TaPt (space group P4/mmm), (101) surface, 9.2 Å film by r2SCAN+SOC -> electronic DOS in a window of about ±0.2 eV centered on the Fermi energy 0.739 states/eV per atom
(110) tetragonal IrFe8 surface (space group I4/mmm, tetragonal), 12.1 Å film by N12 -> electronic DOS in a window of about ±0.2 eV centered on the Fermi energy 0.911 states/eV per atom, spin polarisation near the Fermi level -14.19 %, maximum site-projected spin moment 2.711 μ_B
(110) monoclinic Hf6N5 surface (space group C2/m, monoclinic), 4.6 Å film by SOGGA -> electronic DOS in a window of about ±0.2 eV centered on the Fermi energy 0.605 states/eV per atom
(11-20) AlB2-type Ga2Ba surface (space group P6/mmm, hexagonal), 8.7 Å film by TM (remark: doubtful) -> electronic DOS in a window of about ±0.2 eV centered on the Fermi energy 0.651 states/eV per atom